crystal; case; method; ²⁷Al quadrupolar coupling constant [MHz]; spin-up minus spin-down electron count in the atom's Voronoi cell [electrons]
sapphire (Al2O3); N_O-Zn_Al associate, charge -1, spin 1/2, about C1 symmetry, nucleus: Al with 1 N at 1.86 Å and 5 O at 1.86 to 2.01 Å, 1.86 Å from the atom with the most spin; DD-PBE0 on HSE06 geometries; -9.22; 0.000
w-AlN; Hf_Al-V_N associate, charge -1, spin 1/2, about C1 symmetry, nucleus: Al with 4 N at 1.87 to 1.90 Å, 5.28 Å from the atom with the most spin; r²SCAN on HSE06 geometries; 2.13; 0.011